An N atom (bonded to 2 C and Ti, and to Ga of the surface) of intact adsorbed Ti(NMe2)4 on amorphous InGaZnO4 with 6.9 OH per nm² (coverage 0.86 per nm²) was studied in r2SCAN+rVV10 (remark: one small patch, and a learned potential made the glass; the surface is metastable, as it has a lower form), where its min. N-C bond distance equals 1.46 Å, its max. N-C bond distance equals 1.47 Å, its d(N–Ti) equals 2.17 Å, its adsorbate–surface N–Ga bond length equals 1.99 Å and its height relative to the topmost heavy atom of the surface before adsorption equals 1.1 Å.
An N atom (bonded to 3 C; one of 2 alike) of intact adsorbed 1,3-dimethylimidazol-2-ylidene on Cl-terminated Si(100)-(2×1) (one Cl per dimer atom) (surface concentration Γ = 0.85 nm⁻²) was studied in r2SCAN+rVV10 (remark: a bond of the surface opens), where its min. N-C bond distance equals 1.35 Å, its max. N-C bond distance equals 1.44 Å and its height relative to the topmost heavy atom of the surface before adsorption equals 0.4 Å.
An N atom (in C10H23MoN3; bonded to 2 C and Mo) of the adsorbed product of the step O-Mo(NtBu)2(NMe2)* + O → O-Mo(NtBu)2(NMeCH2)* + OH (earlier: Mo(NtBu)2(NMe2)2 binds at O-H and loses NMe2 as HNMe2) on silanol-terminated SiO2 (α-cristobalite, (101) face) with 4.9 single ≡Si–OH sites per nm² (surface concentration Γ = 0.61 nm⁻²) was studied in r2SCAN+rVV10 (remark: the product may have lower forms), where its min. N-C bond distance equals 1.29 Å, its max. N-C bond distance equals 1.47 Å, its d(N–Mo) equals 2.11 Å and its height relative to the topmost heavy atom of the surface before adsorption equals 1.8 Å.
Within r2SCAN+rVV10, an N atom (bonded to 2 C and Si, and to Rh of the surface; one of 2 alike) of intact adsorbed SiMe2(NMe2)2 on clean Rh(111) (surface concentration Γ = 1.01 nm⁻²) is found to have a min. N-C bond distance of 1.48 Å, a max. N-C bond distance of 1.49 Å, a d(N–Si) of 1.80 Å, an adsorbate–surface N–Rh bond length of 2.23 Å and a height relative to the topmost heavy atom of the surface before adsorption of 2.4 Å.
Within r2SCAN+rVV10, an N atom (in C9H17HfN2; bonded to 2 C and Hf) of reacted HfCp(NMe2)3 (split into C9H17HfN2 (on Mo and O) and C2H6N (on Mo)) on O-covered Mo(110) (0.50 ML, threefold sites, 2×1) (surface concentration Γ = 0.89 nm⁻²) (remark: other products may be lower) is found to have a min. N-C bond distance of 1.45 Å, a max. N-C bond distance of 1.46 Å, a d(N–Hf) of 2.07 Å and a height relative to the topmost heavy atom of the surface before adsorption of 2.9 Å.
Within r2SCAN+rVV10, an N atom (bonded to 2 C and Mo, and to Al of the surface) of intact adsorbed Mo(NMe2)4 on a-Al2O3 functionalized with OH at 7.2 groups/nm² (surface concentration Γ = 0.90 nm⁻²) (remark: one small patch, and a learned potential made the glass; the surface is metastable, as it has a lower form; at best metastable, as a reacted form is lower) is found to have a min. N-C bond distance of 1.47 Å, a max. N-C bond distance of 1.48 Å, a d(N–Mo) of 2.18 Å, an adsorbate–surface N–Al bond length of 1.99 Å and a height relative to the topmost heavy atom of the surface before adsorption of 0.1 Å.